Calculated properties

gas-phase dissociation Zr(NCO)(NMe2)3⁺ → Zr(NMe2)3 + NCO⁺ / ωB97M-V//ωB97X-D3(BJ) (remark: not checked against measurements) / ΔE_diss(0 K): 9.78 eV
gas-phase dissociation Hf(NiPr2)(OMe)3⁻ → Hf(NiPr2)(OMe)2 + OCH3⁻ / ωB97M-V//ωB97X-D3(BJ) (remark: not checked against measurements; the ion is at best metastable) / ΔE_diss(0 K): 2.96 eV
gas-phase dissociation LaEt2(OH)⁻ → LaEt(OH) + C2H5⁻ / ωB97M-V//ωB97X-D3(BJ) (remark: not checked against measurements) / ΔE_diss(0 K): 3.08 eV
NH3 neutral loss (Cr(CO)4(NH3)⁻ → Cr(CO)4⁻, gas phase) / ωB97M-V//ωB97X-D3(BJ) (remark: not checked against measurements) / ΔE_diss(0 K): 0.69 eV
gas-phase dissociation La(vinyl)3⁻ → La(vinyl)2⁻ + C2H3 / ωB97M-V//ωB97X-D3(BJ) (remark: not checked against measurements) / ΔE_diss(0 K): 3.15 eV
gas-phase dissociation Mg(SiMe3)Cl⁺ → MgCl⁺ + SiMe3 / ωB97M-V//ωB97X-D3(BJ) (remark: not checked against measurements) / ΔE_diss(0 K): 2.16 eV
gas-phase dissociation NbF5(PMe3)⁺ (in loosely held pieces) → NbF5 + PMe3⁺ / ωB97M-V//ωB97X-D3(BJ) (remark: not checked against measurements) / ΔE_diss(0 K): 0.31 eV
gas-phase dissociation YCp2(SH)⁺ → YCp2⁺ + SH / ωB97M-V//ωB97X-D3(BJ) (remark: not checked against measurements) / ΔE_diss(0 K): 1.02 eV
gas-phase dissociation Sb(SiMe3)Cl2⁺ → SbCl2⁺ + SiMe3 / ωB97M-V//ωB97X-D3(BJ) (remark: not checked against measurements) / ΔE_diss(0 K): 2.89 eV
the gas-phase dissociation TiCl3(dmae)⁺ (rearranged) → TiCl2(dmae)⁺ + Cl, dmae: 2-dimethylaminoethoxo / ωB97M-V//ωB97X-D3(BJ) (remark: not checked against measurements) / ΔE_diss(0 K): 1.98 eV
fragmentation of gas-phase Fe(CO)3(PF3)⁺ to PF3⁺ and neutral Fe(CO)3 / ωB97M-V//ωB97X-D3(BJ) (remark: not checked against measurements; a ground state's spin is unsure) / ΔE_diss(0 K): 5.57 eV
gas-phase dissociation Ti(MeCp)H3⁺ (rearranged) → Ti(MeCp)H2⁺ (rearranged) + H / ωB97M-V//ωB97X-D3(BJ) (remark: not checked against measurements; unsure, as CCSD(T) disagrees) / ΔE_diss(0 K): 1.03 eV